Simulation summary

Formula; Space group; System; Method; Result; measured
CoPtGe4 (cobalt platinum germanide); R-3m; Ga_{Pt} defect, 1 in 4; r²SCAN; "unit-cell edge length a 4.009 angstrom; c lattice constant 21.37 angstrom; ⟨dNN⟩ (dopant site, 8-fold coordination) 2.673 angstrom; atomic volume change ΔΩ/Ω0 1.154 %"; -
stannite Cu2HgSiTe4; I-42m; -; r²SCAN; "unit-cell edge length a 6.151 angstrom; c lattice constant 11.84 angstrom"; a = 6.092, c = 11.831 Å (stannite, 300 K)
Cs2SiH6; P-3m1; -; HSE; "unit-cell edge length a 5.826 angstrom; c lattice constant 5.085 angstrom; mass density 3.332 g/cm3; mean nearest-neighbour (NN) spacing 1.912 angstrom; shortest interatomic distance 1.611 angstrom"; -
BiSbSeTe2; -; sheet; r²SCAN; "unit-cell edge length a 4.262 angstrom; b lattice parameter 11.30 angstrom; height difference Δz between the highest and lowest atoms 7.220 angstrom"; -